First-principles data

We ran hybrid DFT (HSE06) on La on Al's site in α-Al2O3 [R-3c] (charge +2, spin 1, about C1 symmetry, nucleus: Al with 6 O at 1.84 to 1.98 Å, 1.88 Å from the atom with the most spin) (remark: the isotropic part lacks core polarization) and found that its isotropic component of the aluminum-27 hyperfine interaction is -6.55 MHz and its b(²⁷Al) = (A∥ − A_iso)/2 is 0.38 MHz.